Computed values

rev-vdW-DF2 run on elementary step PH3* → PH2* + H* at the Co/Si-terminated (110) surface of CoSi2 (remark: not checked against measurements) finished: reaction energy with each species adsorbed separately = -0.06 eV
r2SCAN+rVV10//rev-vdW-DF2 run on Hf(CH2)(CH3)* dissociation into Hf(CH3)* and CH2* on the Hf/N-terminated HfN(100) surface (remark: this method puts whole depositions too far uphill) finished: reaction energy with each species adsorbed separately = 1.44 eV
r2SCAN+rVV10 run on amorphous InGaZnO4 surface with 6.9 OH groups per square nanometer, reaction O-H* + Zr(NEtMe)4 → O-Zr(NEtMe)3* + HNEtMe (first ligand exchange), periodic cell with a 1.16 nm² cross section (remark: not checked against measurements; one patch of a glass that a learned potential made) finished: E(separated products) − E(separated reactants) at the best site found = -2.46 eV
HSE06-D3(BJ)//r2SCAN+rVV10 run on AlN(10-10) surface with one OH on every surface Al atom and one H on every surface N atom, etch step *Al + *NH + HCl(g) + H2O(g) → *Al-Cl + *NH-H + H2O(g) (HCl splitting its H-Cl bond over Al and NH, with H2O as the proton's relay), periodic slab with a lateral area of 0.93 nm² (remark: not checked against measurements; other bonds change too; the surface is metastable, as it has a lower form) finished: ΔEr for the most favorable site identified (isolated reactants → isolated products) = 1.18 eV
optB88-vdW//rev-vdW-DF2 run on elementary step CH2C(CH)O* → CHC(CH)O* + H* at the Al/Ru-terminated (110) surface of RuAl (remark: not checked against measurements) finished: reaction energy with each species adsorbed separately = 0.49 eV
r2SCAN+rVV10//rev-vdW-DF2 run on elementary step C2H6_ad → 2 CH3_ad on Si-terminated Mo5Si3(110) (remark: not checked against measurements) finished: reaction energy with each species adsorbed separately = -0.37 eV
r2SCAN+rVV10 run on otherwise H-terminated Si(110), reaction CH3* + H* → CH4(g) (recombinative desorption) at two top atoms that face each other across a trough (Si-CH3 and Si-H), 1.25 nm² slab cell (remark: not checked against measurements) finished: ΔE_rxn (separated products) = 1.96 eV, ΔE_rxn (adsorbed products, before desorption) = 1.86 eV, E_des (product) = 0.10 eV
rev-vdW-DF2//r2SCAN+rVV10 run on GaN(0001), with OH on three in four of the top Ga atoms and H2O on the rest, reaction O-H* + AlMe3 → O-AlMe2* + CH4 (first ligand exchange), 1.05 nm² cell (remark: not checked against measurements; the polar slab has an unscreened field) finished: reaction energy from separated reactants to separated products = -2.61 eV, energy of the separated products relative to the separated reactants, at the best site found = -2.74 eV, energy of the adsorbed products relative to the separated reactants, before desorption = -2.77 eV, E_des (product) = 0.16 eV